DFT results

compound & space group & case & functional & WF [eV] \\
\hline
trigonal BaSrPt & P3m1, no. 156 & (11-20) facet, 11.0 Å thick layer & rev-vdW-DF2 & 2.73 \\